First-principles data

## tetragonal IrRhPt10 [I4/mmm]
HSEsol results
computed band gap: 0.00 eV

## monoclinic VTi3Si2Ge2 [Pm]
r²SCAN+D3(BJ) results
volume: 14.7 Å³/atom